First-principles data

Compound; Space group; Case; Method; Remark; Result
O-covered Mo(110) (0.50 ML, threefold sites, 2×1); -; "C atom (bonded to 3 H and Si; one of 3 alike) of intact adsorbed SiMe3(OMe), adsorbed at an areal density of 0.89/nm²"; r²SCAN ΔSCF on r²SCAN+rVV10 geometries; "not checked against measurements; at best metastable, as a reacted form is lower"; "core-level C 1s binding-energy shift (relative to C bonded to 3 H and Si in gaseous SiMe3(OMe), after adding the adsorbate-free surface's work function) -0.54 eV; initial-state part of the C 1s shift (relative to C bonded to 3 H and Si in gaseous SiMe3(OMe), after adding the adsorbate-free surface's work function) 1.32 eV; final-state (screening) part of the C 1s shift (relative to C bonded to 3 H and Si in gaseous SiMe3(OMe), after adding the adsorbate-free surface's work function) -1.86 eV"
amorphous ternary oxide containing gallium and zinc in a mole ratio of 1 to 5; -; "O atom (bonded to 1 Ga and 2 Zn; 2.90 Å from the defect) at an O vacancy (charge +2; the missing O was bonded to 4 Zn; nearest metals Zn at 1.9 Å, Zn at 2.4 Å, Zn at 2.7 Å, Zn at 2.8 Å and Ga at 3.1 Å)"; r2SCAN meta-GGA; "not checked against measurements; a learned potential made the glass; includes a lasting rearrangement of the glass; without the cell's charged background, about 0.2 eV higher per unit of positive charge; with the core hole its sign may differ"; "ΔE_B(O 1s, initial state) with respect to the pristine-film O average -0.60 eV; defect-induced initial-state shift in the O 1s binding energy of the same atom -0.47 eV"
AlMeCl2 adsorbed on Si(100)-(2×1), with one Cl on each dimer atom; -; coverage 0.85 per nm², reacted: split into AlCl3 (with Cl from the surface, unbound) and CH3 (on Si), 1 Al-C bond opened; RPBE-D3//r²SCAN+rVV10; "not checked against measurements; counts from the monomer, though the vapour can be largely dimers; other products may be lower"; reactive adsorption energy E_ads vs. gas-phase adsorbate (more negative = stronger binding) -0.90 eV
the aqueous cleavage of the Si-O bond of Si(CH3)(OH)2-OSiH3 (a cluster model of a low-k organosilicate) by acid hydrolysis with H3O⁺; -; 3 further explicit waters, etchant at 1 mol/L, associative path; ωB97M-V/SMD//B3LYP-D4; "this method missed its lab check; probably too high, as the hydronium must stay beside the bond"; "Gibbs free energy of association of the separated reactants into the reactant complex at 25 °C 31.3 kJ/mol; Gibbs activation energy ΔG‡ of TS1 measured from the separate reactants (2 H transfers with formation of the Si-O bond, 25 °C) 87.1 kJ/mol; Gibbs free energy of the intermediate (adduct) relative to the separated reactants at 25 °C 86.4 kJ/mol; relative Gibbs energy of TS2 (Si-O cleavage and H transfer, 25 °C, separated reactants = 0) 87.7 kJ/mol; Gibbs free energy of the product complex relative to the separated reactants at 25 °C 45.2 kJ/mol"
amorphous In-Zn oxide (In:Zn = 1:1); -; "O atom (bonded to 3 In and 1 Zn; 3.05 Å from the defect) at interstitial H (charge +1; as a hydroxyl; nearest metals Zn at 2.2 Å, Zn at 2.3 Å, In at 2.4 Å, Zn at 2.8 Å and In at 2.9 Å)"; LAK on r²SCAN geometries; "such values missed their lab check; a learned potential made the glass; the sign means little, as η is near 1"; NQCC C_Q for ¹⁷O -1.82 MHz
Rh2Si; Pnma; Cl_Si center; RPBE + defect scattering theory; not checked against measurements; direction-averaged residual resistivity per atomic percent in the dilute limit 45.1 μΩ cm per at.%
wurtzite GaN with Ca on 8.33% of the cation sites and Hf on 8.33% of the cation sites; -; stress-free, one quasi-random Ga40Ca4Hf4N48 cell, single domain; r²SCAN+rVV10; not checked against measurements; "piezoelectric tensor component e33 1.13 C/m2; piezoelectric tensor component e31 -0.47 C/m2; piezoelectric tensor component e15 -0.32 C/m2; clamped-film piezoelectric coefficient e31,f -0.88 C/m2"
gas-phase electron-impact dissociative ionization BBr2I + e⁻ → Br⁺ + BBrI + 2e⁻; -; -; PBE0-D3(BJ)//ωB97X-D3(BJ); not checked against measurements; thermochemical threshold E_th(0 K) 15.91 eV
superlattice of alternating (111) layers of perovskite SrTiO3 and CaHfO3; -; 1/1 cation-layer stacking, stress-free; DFT-LDA; not checked against measurements; total energy minus the combined energy of 0.5 SrTiO3 and 0.5 CaHfO3, each in the perovskite structure 129.9 meV per formula unit
reactant complex of the gas-phase reaction Ru(dmbd)(CO)2 + Si(NH2)(OSiH3)3 → RuH(NHSi(OSiH3)3)(dmbd)(CO)2; -; "singlet; second reactant: a molecular model of an amino group on oxide; surface modeled: silicon oxynitride; dmbd: 2,3-dimethylbutadiene"; ωB97X-D3(BJ); -; "entropy with respect to the infinitely separated reactants (298 K, 1 bar) -232.3 J/(mol K); overall charge on the first reactant's atoms by Hirshfeld (stockholder) partitioning -0.09 e"
the gas-phase dissociation Ru(PhEt)(cod) → Ru(cod) + PhEt; -; PhEt: ethylbenzene, cod: 1,5-cyclooctadiene; B2GP-PLYP-D3(BJ)//ωB97X-D3(BJ); not checked against measurements; bond dissociation energy at 0 K 2.97 eV
non-crystalline InGaZnO4; -; "Ga atom (bonded to 4 O; 3.11 Å from the defect) at an O vacancy holding two H (charge +2; as one H on metal and a hydroxyl; the missing O was bonded to 3 In and 1 Zn; nearest metals Zn at 1.7 Å, In at 2.2 Å, In at 2.3 Å, In at 2.5 Å and Zn at 3.0 Å)"; r2SCAN meta-GGA; "not checked against measurements; a learned potential made the glass; without the cell's charged background, about 0.2 eV higher per unit of positive charge; with the core hole its sign may differ"; "ΔE_B(Ga 1s, initial state) with respect to the pristine-film Ga average 0.02 eV; defect-induced initial-state shift in the Ga 1s binding energy of the same atom 0.03 eV"